First-principles data

Within optB88-vdW//rev-vdW-DF2, the reaction SiH3CH3* → SiH2CH3* + H* on Si-terminated C54-TiSi2(111) (remark: the same calculation in rev-vdW-DF2 missed its lab check; only an estimate, as no saddle converged) is found to have an activation barrier from the adsorbed reactant of 0.09 eV and an energy of the transition state relative to the gas-phase reactant of -0.33 eV.
Within r2SCAN+rVV10, a free-standing (011) film of 5 cation layers cut from non-polar orthorhombic (Pbcn) HfO2 (indexed on a 4.9 × 5.7 × 5.2 Å cell, bare) (remark: not checked against measurements; it may have no barrier to the lower form; only metastable) is found to have a polar displacement of the cations relative to the anions in the film's middle (in-plane magnitude) of 0.045 Å and a polar displacement of the cations relative to the anions in the film's middle (out-of-plane magnitude) of 0.000 Å.
Within B2GP-PLYP-D3(BJ)//ωB97X-D3(BJ), F⁺ fragment ion production via e⁻ + NbF2Cl3 → NbFCl3 + F⁺ + 2e⁻ in the gas phase (remark: not checked against measurements) is found to have a thermochemical threshold energy at 0 K of 22.16 eV.
An O atom (bonded to 3 Ga; 3.80 Å from the defect) at an O vacancy holding one H (charge -1; as H on metal; the missing O was bonded to 2 Ga and 2 Zn; nearest metals Ga at 1.4 Å, Ga at 1.7 Å, Ga at 2.1 Å, Ga at 3.0 Å and Ga at 3.6 Å) in amorphous Ga-Zn oxide (Ga:Zn = 5:1) was studied in r2SCAN (remark: not checked against measurements; a learned potential made the glass; metals trap two of the electrons, and in HSE06 such forms are almost never as stable as charge +1; without the cell's charged background, about 0.2 eV higher per unit of positive charge; with the core hole its sign may differ), where its initial-state O 1s binding-energy shift (relative to its element's mean in the defect-free film) equals -0.21 eV and its initial-state O 1s binding-energy shift (relative to the same atom without the defect) equals 0.27 eV.
Within B2GP-PLYP-D3(BJ)//ωB97X-D3(BJ), the gas-phase dissociative ionization e⁻ + tBuSH → tBu + SH⁺ + 2 e⁻ (parent molecule: tert-butanethiol) (remark: not checked against measurements) is found to have a thermochemical threshold energy at 0 K of 13.25 eV.
Interstitial W in InAl7N8 in Cm (an ordered alloy) was studied in DD-RSH-CAM, where its distance from the W atom to its nearest neighbour, N (charge +6) equals 1.80 Å, its distance from the W atom to its nearest neighbour, N (charge +4) equals 1.80 Å, its distance from the W atom to its nearest neighbour, N (charge +3) equals 2.10 Å, its distance from the W atom to its nearest neighbour, N (charge +2) equals 2.12 Å, its distance from the W atom to its nearest neighbour, N (charge +1) equals 2.24 Å and its distance from the W atom to its nearest neighbour, N (charge 0) equals 1.86 Å.
Within r2SCAN, V on Si's site at the Lomer edge dislocation in Si in Fd-3m, no. 227 (Burgers vector 1/2⟨110⟩, line along ⟨110⟩, glide plane (001), core structure: 5/7 ring, one defect per 15.4 Å of line) (remark: this method missed its lab check; the crystal between the cell's cores is strongly sheared) is found to have a binding energy to the dislocation (positive if they attract, charge -1) of 1.15 eV and a binding energy to the dislocation (positive if they attract, charge 0) of 1.12 eV.
Within r2SCAN ΔSCF, an O atom (neighbours Zn at 1.97 Å (which has 4 O), Zn at 2.03 Å (5 O), In at 2.21 Å (6 O), In at 2.22 Å (6 O); 3.74 Å from the defect) at an O vacancy (charge +2; the missing O was bonded to 3 In; nearest metals In at 2.1 Å, In at 2.3 Å, In at 2.9 Å, Zn at 2.9 Å and Zn at 3.1 Å) in amorphous In-Zn-O with In:Zn = 1:5 (remark: not checked against measurements; a learned potential made the glass; includes a lasting rearrangement of the glass; without the cell's charged background, about 0.2 eV higher per unit of positive charge) is found to have a core-level O 1s binding-energy shift (relative to its element's mean in the defect-free film) of -0.67 eV.
The reaction Al* + 3 F* + 2 HBr(g) → Al vacancy + AlFBr2(g) + 2 HF(g) at a top Al atom (originally bonded to 5 F) on α-AlF3(01-12) at its fivefold site (1.92 nm² cell) was studied in ωB97M-V//r2SCAN+rVV10 (remark: r2SCAN+rVV10 missed its lab check on which materials etch), where its overall reaction energy per atom removed equals 5.90 eV.
Within PBEsol ΔSCF on r2SCAN+rVV10 geometries, a surface O atom (bonded to Si, and to Mg of the adsorbate; 2.0 Å below the adsorbate-free surface's top heavy atom) beside the adsorbed product of the step O-H* + O-Mg(C5H5)* → (O)2Mg* + CpH (earlier: MgCp2 binds at O-H and loses Cp as CpH) on amorphous SiO2 with 4.1 OH groups/nm² (coverage 0.69 per nm²) (remark: its lab check passed, but had no case like this; one small patch, and a learned potential made the glass; the surface is metastable, as it has a lower form; the product may have lower forms) is found to have a core-level O 1s binding energy (from the vacuum level of the adsorbate-free surface, calibrated to one measured line) of 535.99 eV and a core-level O 1s binding-energy shift (relative to the substrate's own line) of -2.17 eV.
Within r2SCAN+rVV10, the polar Pca2₁ phase of ZrO2 with 6.25 cat.% La and compensating vacancies on 1.56% of O sites, the La filling adjacent cation planes perpendicular to b in turn (stress-free, Zr30La2O63 cell) is found to have a mean Born effective charge of La of 4.30 e, a mean Born effective charge of Zr of 5.35 e and a mean Born effective charge of O of -2.69 e.
Within rev-vdW-DF2//r2SCAN+rVV10, the reaction HF(g) → HF(surface, split or whole) on rearranged, fluorinated (-111) surface of monoclinic ZrO2 with fluorine on it, after adsorbing 4.5 molecules of HF per square nanometer (1.33 nm² cell) (remark: not checked against measurements; a rebuilt layer, which a real surface needn't reach) is found to have a mean reaction energy (from zero up to this coverage) of -0.92 eV and a mean reaction energy (from 3.0 per nm² up to this coverage) of -1.20 eV.
Within RPBE//rev-vdW-DF2, splitting of CH2C(C)CC(CH)CH* into co-products CH2C(C)CCCH* and CH* on the (10-15) face of ruthenium (remark: not checked against measurements) is found to have a reaction energy (each species adsorbed separately) of -1.01 eV.
the gas-phase reaction Hf(CH3O)3Cp + Si(NH2)4 → Hf(CH3O)3(NH2) + Si(NH2)3(cyclo[CHCHCHCHCH]) (second reactant: a molecular model of an amino group; surface modeled: silicon nitride) was studied in ωB97M-V//ωB97X-D3(BJ) (remark: not checked against measurements; another of the model's groups binds in the highest saddle, which may lie too low), where its transition-state enthalpy at 298 K (relative to the separated reactants, singlet path, step 2 of 2) equals 82.8 kJ/mol.
the 180° polarization domain wall on the (100) plane of orthorhombic Hf0.5Zr0.5O2 (space group No. 29, Pca2_1) (with the tetragonal pattern kept and the polar layers shifted by half a cell, cations ordered in planes that alternate along c, at -2% biaxial strain across the polar axis) was studied in r2SCAN+rVV10 (remark: not checked against measurements), where its computed band gap (of a single domain, on the supercell's k-mesh) equals 4.53 eV, its computed band gap (with the walls, on the supercell's k-mesh) equals 4.45 eV, its valence band edge relative to a single domain's equals 0.05 eV and its conduction band edge relative to a single domain's equals -0.02 eV.
Within LDA on r2SCAN geometries, the I1 stacking fault on (0001) in CdS (cadmium sulfide) in P6_3mc, no. 186 (remark: not checked against measurements) is found to have a fault energy of 2.2 mJ/m².